Formula	Case	Method	Remark	Stable charge state at the VBM of amorphous In2O3 [e]	Equilibrium defect charge in the n-type limit, EF = EC of amorphous In2O3 [e]
an O vacancy with 2 N in place of 2 O beside it near the interface of amorphous HfO2 on amorphous In2O3	6.5 Å into the amorphous In2O3 from interface 1	TASK	one site in one model; shallow levels aren't counted; involves a charge at which two N have bonded as N2 or its anion; the defect moves or rebonds away from this site; includes a wider rearrangement of the stack	6	4